DFT results

## Fm-3m CaS(100) on C2/c Ba2ZnO3(001)
r²SCAN+rVV10 results
work of separation: 0.717 J/m²
shortest distance across: 2.24 Å
interface dipole: 0.808 eV

## P4/nmm LaSF(001) on P-4m2 InGaAs2(100) [zincblende (110)]
r²SCAN+rVV10 results
work of separation: 0.698 J/m²
shortest distance across: 2.68 Å
interface dipole: -0.229 eV

## Pnma Ni2Ge(100) on P63/mmc Ru(10-11)
r²SCAN+rVV10 results
work of separation: 3.85 J/m²
shortest distance across: 2.36 Å
contact potential: -0.139 eV

## Sr/CdTe (110) stack
r²SCAN results
interface energy: -3.77 J/m²

## SrS2 (001) on monoclinic Ga2O3 (100)
r²SCAN+rVV10 with HSE06 band edges results
valence offset (film less substrate): 1.01 eV
conduction offset (film less substrate): -0.778 eV

## film of Ba2SnO4 (001) on BaSnO3 (100)
r²SCAN+rVV10 results
work of separation: 2.88 J/m²
shortest distance across: 2.06 Å
interface dipole: -1.99 eV

## F-43m AlSb(110) on Fm-3m MgS(100), fit 2
r²SCAN+rVV10 results
work of separation: 0.268 J/m²
shortest distance across: 2.39 Å
interface dipole: 1.37 eV

## Mg2Si (111) on cubic C (111)
r²SCAN+rVV10 with HSE06 band edges results
conduction offset (film less substrate): -3.91 eV